Computed values

formula  symmetry  theory  result
GeIrMg4  #15  DFT-r2SCAN  nearest neighbours (Mg–Ir) 2.62 Å; nearest neighbours (Mg–Ge) 2.74 Å
Ba2FeO4  #139  r²SCAN+U  mean Bader basin volume (Ba) 22.8 Å³; mean Bader basin volume (Fe) 7.0 Å³; mean Bader basin volume (O) 13.2 Å³
AlCaNiSi2  #119  DFT-r2SCAN  field gradient Vzz (Ca) 0.17 ×10²¹ V/m²; field gradient's asymmetry (Ca) 0.00; quadrupole coupling size (Ca) 0.170 MHz; highest NQR line (Ca) 0.037 MHz; field gradient Vzz (Ni) -0.49 ×10²¹ V/m²; field gradient's asymmetry (Ni) 0.00
ZnZr3  #51  DFT-r2SCAN  states at the Fermi level per eV per atom of its element (Zr 4d) 0.78; states at the Fermi level per eV per atom of its element (Zn 3d) 0.010